Simulation summary

Crystal  Symmetry  System  Functional  Remark  Result
In2ZnPt9  P4/mmm  neutral platinum monovacancy (site 1 of 4), 24-atom cell, from the pure elements  HSE06  doubtful: it includes the strain energy of another functional's geometry  defect formation enthalpy ΔHf 2.06 eV
CdTlAsBr6  P312  (11-20) slab, 10.4 Å film  PBEsol  -  electron affinity χ 3.72 eV
InY2La  I-4m2  -  MACE-MPA-0 (machine-learned potential)  -  wavenumber of the lowest-lying optical phonon at the Brillouin zone centre (negative if imaginary) 60.25 cm^-1
Ga2Co  P4/mmm  -  r2SCAN  -  calculated band-gap energy 0.00 eV
Sn3GeSi10  Cm  neutral hydrogen at an interstitial site, 42-atom cell  HSE06  -  density of states within about 0.4 eV of the Fermi energy 0.052 states/eV per atom
wolframite-type indium vanadate  P2/c  substitutional phosphorus impurity at the oxygen site (2-fold site), 3.12% P  PBEsol  -  total magnetic moment per cell 1 μ_B; highest spin moment of any atom 0.355 μ_B
Mg2Zn3SSe4  Cm  (010) surface, 6.0 Å film  PET-OMat-S (machine-learned potential)  -  surface energy 0.41 J/m²
Cs2NbBr2I4  C2/m  (001) surface, 13.1 Å film  PET-MAD-S 1.6 (machine-learned potential)  -  surface energy 0.05 J/m²
FeNb2S6  C2/m  sheet, 1 layer  r2SCAN  -  workfunction 5.56 eV
Sc3Co2Si3  Cmcm  Zn substituting for Si (next to 3 Co, 5 Sc and 1 Si), 1 in 18  PET-OMat-S (machine-learned potential)  -  ΔE_sub 1.47 eV
MnBa3Sb2O6  P-3  substitutional lanthanum impurity at the barium site (9-fold site), 1 in 9  HSE06  -  total magnetic moment per cell 13.85 μ_B; highest spin moment of any atom 4.319 μ_B
TaSi2  P3212  Ag substituting for Si, 1 in 18  r2SCAN  -  a-axis lattice constant 4.800 angstrom; unit-cell parameter c 6.610 angstrom; ⟨dNN⟩ (dopant site, 14-fold coordination) 2.876 angstrom; ΔV/V (per-atom volumes) 1.733 %
ZnAl  P4/nmm  neutral C interstitial, 32-atom cell, Al-rich  r²SCAN+rVV10  doubtful  defect formation enthalpy ΔHf 1.31 eV
IrBaSbO6  P312  neutral hydrogen at an interstitial site, 27-atom cell, from the pure elements  mBEEF  doubtful: it includes the strain energy of another functional's geometry  defect formation enthalpy ΔHf -0.51 eV
Rh2CeGe2  I4/mmm  (100) slab, 4.1 Å film  HISS  -  calculated band-gap energy 0.00 eV
Ru2YbGe2  I4/mmm  neutral ytterbium monovacancy, 25-atom cell  OFR2  -  density of states within about 0.4 eV of the Fermi energy 0.583 states/eV per atom